DFT results

[DFT-r2SCAN] trigonal ZrMo3C2N2 [P-3m1], under biaxial strain of +1% in the (11-20) plane: D(E) averaged from about 0.2 eV below to about 0.2 eV above EF = 0.390 states/eV per atom, total energy per atom referenced to zero strain = 4.229 meV/atom, mean in-plane stress σ∥ (positive = tensile) = 5.947 GPa
[DFT (LDA)] MnVBi2Br2 [Pm] (remark: not the ground state): average volume per atom = 24.0 Å³ per atom
[r²SCAN+rVV10] rhombohedral PbHgS2 [R-3m] (remark: doubtful): hole effective mass (harmonic mean over directions) = 0.334 m_0
[DFT-PBE] monoclinic Cd4HfSnO8 [P2/m], under biaxial strain of -0.5% in the (010) plane: maximum first-shell Cd–neighbour separation r_max = 2.650 Å, out-of-plane strain normal to (010) = 0.328 %
[SevenNet-l3i5 (machine-learned potential)] double perovskite Sr2TiMoO6 [Fm-3m]: average volume per atom = 12.9 Å³ per atom
[DFT (LDA)] orthorhombic TiSiO4 [Cmmm]: CBM effective mass = 0.82 m_0
[DFT-PBEsol] orthorhombic VNbO4 [Pbcn]: D(E) averaged from about 0.4 eV below to about 0.4 eV above EF = 0.367 states/eV per atom, near-EF spin polarization = 66.06 %, highest spin magnetic moment among all atomic sites = 1.573 μB, relative energy E_rel (reference: Pc structure) = -11.71 meV/atom
[DFT-PBE] orthorhombic PdPtSi2 [Pmc2_1]: average volume per atom = 15.2 Å³ per atom
[DFT-PBE] tetragonal LuAlO3 [I4/mcm] (remark: doubtful: it includes the strain energy of another functional's geometry): formation enthalpy = -3.12 eV per atom
[DFT-PBE] cubic CoSbS [P2_13]: CBM effective mass = 4.03 m_0
[DFT-PBE] Nb2PtNiSi2 [P21/m]: D(E) averaged from about 0.4 eV below to about 0.4 eV above EF = 0.522 states/eV per atom
[DFT-PBE] GaAlAs2 [Pmn21] (remark: without LO-TO splitting): top zone-centre optical mode = 358 cm^-1